DFT results

According to DFT (PBE), ZnO (space group P42/mmc) (remark: doubtful) has a density of states within about 0.4 eV of the Fermi energy of 0.045 states/eV per atom.

Measurements on Si3N4 (c (cubic), Fd-3m) at ambient pressure find a band gap of 4.8 eV. According to WC, beta-Si₃N₄ (at 4 gigapascals) has a calculated smallest valence-to-conduction band gap at the same k-point of 4.307 eV.

According to EAM (force field), CoAuAl6 (space group P-6m2) has a min. optical phonon freq. at Γ (imag. as negative) of 14.98 cm^-1.

According to DFT (PBEsol), Al₂GaNi₂Pt (space group Cmmm, orthorhombic) has a total DOS at the Fermi energy of 0.378 states/eV per atom.

When Ga0.75Al0.25As (alloy, F-43m) is measured, the band gap is 1.81 eV (film, 300 K, direct, reflectivity). According to RPBE+D4, luzonite-type AlGa₃As₄ (under biaxial strain of +1.2% in the (001) plane) has a calculated smallest valence-to-conduction band gap at the same k-point of 0.916 eV.

According to PET-OMat-S (machine-learned potential), In₃AsSb₂ (space group Imm2, orthorhombic) (at 4 gigapascals) (remark: without LO-TO splitting) has a highest Γ-point phonon frequency of 222 cm^-1.

According to MEAM (force field), Fe₂Mn (space group Cmme, orthorhombic) (+2.4% biaxial (100) strain at constant perpendicular cell length) has an energy relative to the unstrained structure of 13.99 meV atom⁻¹ and an average in-plane stress (tensile positive) of 7.386 GPa.

At the MACE-MPA-0+D3(BJ) (machine-learned potential) level, AlGa₆InN₈ (space group P4̄2m, tetragonal) (under biaxial strain of -1.2% in the (001) plane) shows a volume of 12 Å³/atom.

At the DFT-LDA level, SiGe₅N₈ (space group Pm, monoclinic) (under biaxial strain of +1.5% in the (001) plane) shows a volume of 12 Å³/atom.

At the DFT (PBE) level, BiAs (space group R3m, rhombohedral) (at the lattice parameters of BiSb) shows a min. optical phonon freq. at Γ (imag. as negative) of 101.6 cm^-1.

At the DFT (PBEsol) level, HfSr₂GeO₆ (space group Fm3̄m, cubic) (at 5 gigapascals) shows a G_VRH of 118.7 GPa, an E_Hill of 299.4 GPa, a stiffness matrix element C12 of 116.2 GPa and a stiffness matrix element C44 of 107.0 GPa.

According to DFT (PBE), ZnCdO₂ (space group Pmc2₁, orthorhombic) (+1.5% strain along [100], no Poisson relaxation) has an energy relative to the unstrained structure of 1.289 meV atom⁻¹ and a uniaxial stress (+ tensile, − compressive) of 2.115 GPa.

At the PET-OMat-S (machine-learned potential) level, Sn₃AlV₁₂ (space group Pmmm, orthorhombic) shows a volume of 15 Å³/atom.

According to DFT (PBEsol), Cu₃Mn₂ (space group C2/m, monoclinic) has a volume of 12 Å³/atom.

At the PET-OMat-S (machine-learned potential) level, Al₂SrTe₄ (space group I422, tetragonal) shows a min. optical phonon freq. at Γ (imag. as negative) of 35.46 cm^-1.

At the PW91 level, ScAu2 (space group I4/mmm) (remark: without LO-TO splitting) shows a highest Γ-point phonon frequency of 216 cm^-1.